Compound  Symmetry  Method  Result
Sc6RuIn5  #65  r2SCAN meta-GGA  5p orbital population per In atom (occupied states) 2.5; centroid of the occupied In 5p PDOS (EF = 0) -2.76 eV
C4H14MgN2O10P2  #4  r2SCAN+rVV10  3p orbital population per P atom (occupied states) 1.5; centroid of the occupied P 3p PDOS (E_VBM = 0) -5.25 eV; 2p orbital population per O atom (occupied states) 5.0; centroid of the occupied O 2p PDOS (E_VBM = 0) -2.77 eV
CsTlAg2F6  #146  r2SCAN meta-GGA  4d orbital population per Ag atom (occupied states) 9.9; centroid of the occupied Ag 4d PDOS (E_VBM = 0) -0.95 eV; 2p orbital population per F atom (occupied states) 5.7; centroid of the occupied F 2p PDOS (E_VBM = 0) -3.62 eV
Ba2Al2Sn5  #123  r2SCAN meta-GGA  5p orbital population per Sn atom (occupied states) 2.7; centroid of the occupied Sn 5p PDOS (EF = 0) -2.41 eV
Sr2AuGaN  #11  r2SCAN meta-GGA  5d orbital population per Au atom (occupied states) 9.7; centroid of the occupied Au 5d PDOS (EF = 0) -4.69 eV; 4s orbital population per Ga atom (occupied states) 1.4; centroid of the occupied Ga 4s PDOS (EF = 0) -5.80 eV; 4p orbital population per Ga atom (occupied states) 2.0; centroid of the occupied Ga 4p PDOS (EF = 0) -2.91 eV
Y2Ni3AlGe4  P-4m2  r2SCAN meta-GGA  4d orbital population per Y atom (occupied states) 2.2; centroid of the occupied Y 4d PDOS (EF = 0) -2.96 eV; 3d orbital population per Ni atom (occupied states) 8.9; centroid of the occupied Ni 3d PDOS (EF = 0) -2.24 eV; 3p orbital population per Al atom (occupied states) 2.2; centroid of the occupied Al 3p PDOS (EF = 0) -4.79 eV
C26H22N4O10Zn2  #2  r2SCAN+rVV10  2p orbital population per C atom (occupied states) 2.6; centroid of the occupied C 2p PDOS (E_VBM = 0) -5.28 eV; 2p orbital population per O atom (occupied states) 4.7; centroid of the occupied O 2p PDOS (E_VBM = 0) -3.79 eV
C14H12F3NO4  #2  r2SCAN+rVV10  2p orbital population per N atom (occupied states) 3.6; centroid of the occupied N 2p PDOS (E_VBM = 0) -4.15 eV; 2p orbital population per F atom (occupied states) 5.2; centroid of the occupied F 2p PDOS (E_VBM = 0) -6.49 eV
Cu7As  #59  r2SCAN+rVV10  3d orbital population per Cu atom (occupied states) 9.8; centroid of the occupied Cu 3d PDOS (EF = 0) -3.11 eV; 4s orbital population per As atom (occupied states) 1.8; centroid of the occupied As 4s PDOS (EF = 0) -10.83 eV; 4p orbital population per As atom (occupied states) 3.6; centroid of the occupied As 4p PDOS (EF = 0) -3.93 eV
Na3Y(PO4)2  #12  r2SCAN meta-GGA  4d orbital population per Y atom (occupied states) 1.1; centroid of the occupied Y 4d PDOS (E_VBM = 0) -3.44 eV; 3p orbital population per P atom (occupied states) 1.1; centroid of the occupied P 3p PDOS (E_VBM = 0) -4.78 eV; 2p orbital population per O atom (occupied states) 5.1; centroid of the occupied O 2p PDOS (E_VBM = 0) -2.45 eV
Mg2Pd5Sb2  #123  r2SCAN meta-GGA  4d orbital population per Pd atom (occupied states) 9.5; centroid of the occupied Pd 4d PDOS (EF = 0) -3.02 eV; 5s orbital population per Sb atom (occupied states) 1.6; centroid of the occupied Sb 5s PDOS (EF = 0) -10.36 eV; 5p orbital population per Sb atom (occupied states) 3.7; centroid of the occupied Sb 5p PDOS (EF = 0) -4.13 eV
YSc2Pt  #71  r2SCAN meta-GGA  4d orbital population per Y atom (occupied states) 2.1; centroid of the occupied Y 4d PDOS (EF = 0) -1.89 eV; 3d orbital population per Sc atom (occupied states) 1.8; centroid of the occupied Sc 3d PDOS (EF = 0) -1.31 eV; 5d orbital population per Pt atom (occupied states) 9.0; centroid of the occupied Pt 5d PDOS (EF = 0) -3.82 eV